Simulation summary

r²SCAN+rVV10 run on Br1 I2 Zr1 (Cmcm) finished: states at the Fermi level = 0.14 per eV per atom
r²SCAN run on Ti3Rh2Zn3 (P-62m) finished: states at the Fermi level = 0.59 per eV per atom
r²SCAN run on Y2RuPt (P4/mmm) finished: states at the Fermi level = 0.25 per eV per atom
r²SCAN run on Ge1 Pd2 Sr1 (P63/mmc) finished: states at the Fermi level = 0.49 per eV per atom
r²SCAN run on Ag12 Se1 Te6 (R-3) finished: states at the Fermi level = 0.46 per eV per atom
r²SCAN run on Sb2 Sc1 Zr3 (I4mm) finished: states at the Fermi level = 0.92 per eV per atom
r²SCAN run on Rh3PtB (C2/m) finished: states at the Fermi level = 0.90 per eV per atom
r²SCAN run on Au1 Nb1 Ti1 Zn1 (Pmmm) finished: states at the Fermi level = 0.71 per eV per atom